## GaAl$_3$Sb$_3$As (space group Pm)
DFT (LDA) results
longitudinal wave velocity of the polycrystalline aggregate: 4.764 km s⁻¹
transverse sound velocity v$_t$ of the polycrystalline aggregate: 2.680 km s⁻¹
Θ$_D$ (elastic): 297.0 K

## Pd3Ag2AuO6 (space group P2/m)
DFT-PBEsol results
longitudinal wave velocity of the polycrystalline aggregate: 4.539 km s⁻¹
transverse sound velocity v$_t$ of the polycrystalline aggregate: 1.675 km s⁻¹
Θ$_D$ (elastic): 238.0 K